DFT results

reconstruction of clean monoclinic HfO2(001) in which 2 F were then put in place of O at 8.5 per nm², recoil ejection of HfF from the surface, HfF kicked as a whole normal to and out of the surface, 1 Hf-O and 5 Hf-F bonds to the surface, Hf lying 1.57 Å below the top atom, 1.06 nm² lateral cell, 0 K
functional: r2SCAN+rVV10 on r2SCAN geometries
remark: not checked against measurements
frozen-atom removal energy (to take neutral HfF far away with every atom frozen): 21.83 eV

TiN(100), initially bare, with N swapped for 3 Cl at 2.8 nm⁻², recoil ejection of TiCl2 from the surface, TiCl2 with its shared ligands kicked outward normal to the surface, its Ti bonded to 3 surface N atoms and its Cl atoms making 5 bonds to surface Ti, Ti 2.69 Å under the uppermost atom, 0.71 nm², 0 K
functional: PBEsol on r2SCAN geometries
remark: not checked against measurements
frozen-atom removal energy (to take neutral TiCl2 far away with every atom frozen): 10.18 eV

clean amorphous Al2O3 surface, recoil ejection of O from the surface, O bonded to 3 Al atoms of the slab and 0.71 Å lower than the highest atom, initial velocity along the outward normal, 1.11 nm² supercell, T = 0 K
functional: r2SCAN+rVV10 on r2SCAN geometries
remark: not checked against measurements; a learned potential made the glass
frozen-atom removal energy (to take neutral O far away with every atom frozen): 9.27 eV

initially bare Si(100), with buckled dimers (p(2×2)), then modified (added Br: 1.7 per nm²), recoil ejection of SiBr from the surface, kick along the outward normal to the group SiBr as a whole, which has 3 Si-Si bonds to the surface and whose Si lies 2.08 Å below the highest atom, 1.18 nm² cell at 0 K
functional: HSE06 on r2SCAN geometries
remark: the same calculation in r2SCAN missed its lab check on differences between elements' cohesive energies
frozen-atom removal energy (to take neutral SiBr far away with every atom frozen): 6.12 eV

clean Al(111) + 3.6 O/nm², recoil ejection of AlO from the surface, AlO incl. shared ligands, outward surface-normal kick, 6 Al-Al, 1 Al-O, 2 O-Al surface bonds, Al 0.61 Å below the top atom, 0.83 nm² cell, 0 K
functional: PBEsol on r2SCAN geometries
remark: the same calculation in r2SCAN missed its lab check on differences between elements' cohesive energies
frozen-atom removal energy (to take neutral AlO far away with every atom frozen): 7.75 eV